| Compound | Symmetry | Functional | Remark | net spin moment [μ_B/atom] |
|---|---|---|---|---|
| orthorhombic Tb2TeS2 | Immm, no. 71 | HSE | 4f moments left out | 0.00 |
| monoclinic MoLuO4 | C2/c, no. 15 | r2SCAN0 | - | 0.00 |
| rhombohedral Mg4TeSe2S | R-3m, no. 166 | r2SCAN+rVV10 | - | 0.00 |
| perovskite GaTbO3 | - | r²SCAN | 4f moments left out | 0.00 |
| hcp Zn | P63/mmc, no. 194 | r2SCAN+rVV10 | - | 0.00 |
| triclinic Ti5Fe11O24 | P1, no. 1 | r2SCAN+U | - | 0.50 |
| orthorhombic CoZr4N2 | Cmcm, no. 63 | r²SCAN | - | 0.00 |
| TbS2 | P4/nmm | r2SCAN+rVV10 | 4f moments left out | 0.00 |